Task: estimate the N12 result for a neutral N interstitial in Ta5WMo6 (space group Immm) (24-atom cell, from the pure elements) (remark: doubtful: it includes the strain energy of another functional's geometry).
Answer: defect formation energy -0.58 eV

Q: What does PBEsol give for a neutral I-site vacancy in monoclinic Br2 Ge1 I1 Rb1 (space group P2$_1$/m, no. 11) (relative to the pure elements, supercell of 30 atoms) (remark: doubtful: it relaxed to a cell whose proportions differ from the given one's by over 8%)?
A: The defect formation energy is 2.23 eV.

Q: What does PBEsol give for a neutral Sb-site vacancy in tetragonal Ba1 In2 Sb1 (space group P4mm, no. 99) (relative to the pure elements, supercell of 32 atoms)?
A: The defect formation energy is 1.62 eV.

Q: What does TPSS give for a neutral Li interstitial in SrSnF6 (space group P312) (24-atom cell, from the pure elements) (remark: doubtful: it includes the strain energy of another functional's geometry)?
A: The defect formation energy is -1.20 eV.

Q: What does MACE-MPA-0 (machine-learned potential) give for a neutral Al antisite on the Ga site (next to 4 As) in orthorhombic ordered Ga$_{0.4}$Al$_{0.6}$P$_{0.2}$As$_{0.8}$ (space group Imm2, no. 44) (relative to the pure elements, supercell of 30 atoms)?
A: The defect formation energy is -0.27 eV.

Q: What does PBEsol give for a neutral Ti-on-Hf antisite in HfTi2N3 (space group P4/nmm) (48-atom cell, from the pure elements)?
A: The defect formation energy is -0.22 eV.

Q: What does r2SCAN give for a neutral P-site vacancy in orthorhombic Ba4 Ge1 P1 (space group Fddd, no. 70) (relative to the pure elements, supercell of 24 atoms) (remark: doubtful: it includes the strain energy of another functional's geometry)?
A: The defect formation energy is 3.61 eV.

Q: What does PET-OMat-S (machine-learned potential) give for a neutral Sn interstitial in SnSi3 (space group C2/m) (32-atom cell, Si-rich)?
A: The defect formation energy is 1.39 eV.

Q: What does r²SCAN+SOC give for a neutral native Sn interstitial in hexagonal Ca3 Sn1 (space group P6$_3$/mmc, no. 194) (24-atom simulation cell, Sn-rich chemical potentials)?
A: The defect formation energy is -0.43 eV.

Task: estimate the PBEsol result for a neutral Sb vacancy (site 2 of 3) in Al6AsSb5 (space group Pmm2) (48-atom cell, from the pure elements) (remark: doubtful).
Answer: defect formation energy 3.20 eV

Task: estimate the optB86b-vdW result for a neutral Sb vacancy in HfRh6Sb (space group P4/mmm) (32-atom cell, from the pure elements) (remark: doubtful: it includes the strain energy of another functional's geometry).
Answer: defect formation energy 3.68 eV

Q: What does PET-MAD-S 1.6 (machine-learned potential) give for a neutral Te vacancy (site 4 of 4) in TaMo2Se2Te4 (space group P3m1) (36-atom cell, from the pure elements) (remark: doubtful: it includes the strain energy of another functional's geometry)?
A: The defect formation energy is 2.55 eV.

Task: estimate the TM result for a neutral native Sn interstitial in tetragonal ordered Sn$_{0.25}$Ge$_{0.5}$Si$_{0.25}$Se$_2$ (space group P-4, no. 81) (relative to the pure elements, supercell of 48 atoms) (remark: doubtful: it includes the strain energy of another functional's geometry).
Answer: defect formation energy 0.40 eV

Task: estimate the r2SCAN result for a neutral Cu-site vacancy (next to 6 Co, 2 Cu and 4 Ni) in monoclinic Co5 Cu2 Ni3 (space group Pm, no. 6) (relative to the pure elements, supercell of 40 atoms).
Answer: defect formation energy 1.26 eV

Task: estimate the rMS-RPBEl result for a neutral Zr-site vacancy (site 2 of 4) in trigonal Hf1 N6 Nb1 Zr4 (space group P3m1, no. 156) (relative to the pure elements, supercell of 36 atoms) (remark: doubtful: it includes the strain energy of another functional's geometry).
Answer: defect formation energy 2.60 eV

Task: estimate the r2SCAN result for a neutral N interstitial in TaW2 (space group I4/mmm) (27-atom cell, W-rich).
Answer: defect formation energy -1.24 eV

Q: What does BLYP give for a neutral Cd-site vacancy in rhombohedral ordered Cd$_{0.25}$Hg$_{0.75}$S$_{0.5}$Te$_{0.5}$ (space group R3m, no. 160) (relative to the pure elements, supercell of 32 atoms) (remark: doubtful: it includes the strain energy of another functional's geometry)?
A: The defect formation energy is 0.83 eV.

Q: What does PBEsol give for a neutral In-site vacancy (site 5 of 5) in tetragonal Ga1 In12 Sn3 (space group P4/mmm, no. 123) (relative to the pure elements, supercell of 32 atoms)?
A: The defect formation energy is 0.39 eV.

Q: What does r2SCAN give for a neutral Te antisite on the Cd site (site 3 of 4) in monoclinic ordered Cd$_{0.5}$Zn$_{0.5}$Se$_{0.75}$Te$_{0.25}$ (space group Pm, no. 6) (relative to the pure elements, supercell of 32 atoms)?
A: The defect formation energy is 3.29 eV.

Task: estimate the PET-MAD-S 1.6 (machine-learned potential) result for a neutral P-on-Ga antisite (site 2 of 7) in Ga7P6As (space group R3m) (42-atom cell, from the pure elements).
Answer: defect formation energy 2.76 eV

Task: estimate the r2SCAN result for a neutral Zr-on-Au antisite (site 1 of 2) in Zr3Ti3Au2 (space group Pmm2) (32-atom cell, from the pure elements).
Answer: defect formation energy 2.52 eV

Task: estimate the PET-OMat-S (machine-learned potential) result for a neutral V-on-Ge antisite in Sc2V2Ge2N (space group I4/mmm) (35-atom cell, from the pure elements).
Answer: defect formation energy 3.00 eV

Task: estimate the HSE06 result for a neutral Ge vacancy (next to 7 Ge, 2 Si, 2 Ti and 3 W) in WTiSiGe3 (space group C2) (36-atom cell, from the pure elements) (remark: doubtful: it includes the strain energy of another functional's geometry).
Answer: defect formation energy 0.87 eV

Task: estimate the r²SCAN+SOC result for a neutral Al antisite on the Hf site in orthorhombic Al3 Hf2 Ti2 (space group Cmmm, no. 65) (relative to the pure elements, supercell of 28 atoms) (remark: doubtful: it includes the strain energy of another functional's geometry).
Answer: defect formation energy 0.78 eV